Simulation summary

Crystal & System & Method & Remark & Log10 of the forward rate constant in s⁻¹ (200 °C) & Log10 of the forward rate constant in s⁻¹ (300 °C) & Log10 of the forward rate constant in s⁻¹ (400 °C) & Log10 of the reaction probability per collision from the gas (300 °C) \\
\hline
reaction Rh(acac)(cod)* → Rh(cod)* + acac* on Rh(211) precovered with 4.5 Si per nm² & 1.78 nm² cell, acac: acetylacetonate, cod: 1,5-cyclooctadiene & harmonic transition-state theory on RPBE//rev-vdW-DF2 & only an estimate, as no saddle converged; may be too fast, as any rise to the separated fragments isn't counted & 9.1 & 9.7 & 10.2 & -8.8 \\